Computed values

r2SCAN meta-GGA predicts that baddeleyite-type tantalum oxynitride has a ρ<sub>calc</sub> of 10.95 g/cc, an energy above the convex hull of competing phases of -53 meV per atom and an atomization energy per atom of 7.37 eV per atom.
r2SCAN meta-GGA predicts that the (11-22) surface of AlB2-type YB2 (space group P6/mmm) has a surface energy σ of 1.99 J/m2.
learned potential, on a structure that it relaxed and DFT didn't gives the (121) surface of zirconium iron silicide Zr<sub>3</sub>Fe<sub>4</sub>Si<sub>4</sub> (space group #71) (slab: large) a MLIP adsorption energy of H (MLIP-relaxed structure, no DFT relaxation) of -1.054 eV.
r2SCAN meta-GGA gives La3IrSi2 (space group Pnma) a rigidity modulus of 28 GPa and an elastic modulus of 72 GPa.